DFT results

compound; system; theory; remark; segregation energy of the most favorable segregation site, with respect to an interstitial site in bulk MoSi2 (negative for binding) [eV]
O on an interstitial site at the (211) twin boundary in C11b-structured MoSi2; one solute per 0.85 nm² of boundary area; r2SCAN; not checked against measurements; -2.21